DFT results

- Si at the Σ5 (001) twist boundary in face-centred cubic Al, solute at the Al site with the most free volume, 1 atom per 0.80 nm²: DFT (r2SCAN) (remark: this method missed its lab check) segregation energy ΔE<sub>seg</sub> from a bulk Al substitutional site (negative if bound) 0.05 eV
- interfacial Zr in the Al(111)/Ti-TiN(111) coincidence interface (Ti-terminated TiN), one solute per 0.90 nm² of interface, lattice-matched at 13:12 surface cells with a 16.1° twist, mismatch strain of -1.7% and -1.7% taken up by TiN: RPBE (remark: not checked against measurements; an idealized interface, with no sites tried inside the TiN; may depend on the cell's size) impurity segregation energy from substitutional solution in bulk aluminum, energetically most favourable site (negative if bound) -0.34 eV